formula, space group, method, me* [m_0]
tetragonal AlInBaSe4, P4/nbm, "r2SCAN+rVV10, without spin-orbit coupling, over all directions", 0.31
ε-In2S3, -, "r2SCAN+rVV10, without spin-orbit coupling, over all directions", 0.11
trigonal GaGeO3, P-31m, "HSE06 with spin-orbit coupling where it matters, over all directions", 0.30
Ca2Sb2O7, Fd-3m, "HSE06 with spin-orbit coupling where it matters, over all directions", 0.31